Simulation summary

CuIn2Se3Cl (P1), neutral Cl vacancy, 35-atom cell
functional: DFT-r2SCAN
total spin moment per cell: 0.975 Bohr magnetons
largest atomic spin magnetic moment: 0.184 Bohr magnetons